Computed values

We ran r2SCAN+rVV10 on Tl₄AuI₃ (Im-3m) and found that its net magnetic moment is 0.00 μB/atom.

We ran PBEsol on Sn2AsSe (P4/mmm) and found that its net magnetic moment is 0.00 μB/atom.

We ran r2SCAN on InB₅O₈(OH)₂ (C2) and found that its net magnetic moment is 0.00 μB/atom.

When Rb₂MgGeBr₆ (P2₁/c) is calculated with r2SCAN+rVV10, the net magnetic moment is 0.00 μB/atom.

We ran HSE06 on NaSbS₂ (Pc) and found that its net magnetic moment is 0.00 μB/atom.

When AgHg₂GaTe₄ (Pmn2₁) is calculated with HSE06+D3, the net magnetic moment is 0.00 μB/atom.

We ran r2SCAN on RbLa₂CuTeSe₃ (Cmcm) and found that its net magnetic moment is 0.00 μB/atom.

We ran r2SCAN+rVV10 on KLa₂GeCl₂ (P-3m1) and found that its net magnetic moment is 0.00 μB/atom.

When ScPd₂Ge₂ (I4/mmm) is calculated with r2SCAN, the net magnetic moment is 0.00 μB/atom.

When ReIn3P2 (P-6m2) is calculated with r2SCAN+rVV10, the net magnetic moment is 0.00 μB/atom.

We ran HSE06+D3 on (NH4)2PdCl6 (Fm-3m) and found that its net magnetic moment is 0.00 μB/atom.

We ran r2SCAN+rVV10 on Li2CaTeI2 (R3m) and found that its net magnetic moment is 0.00 μB/atom.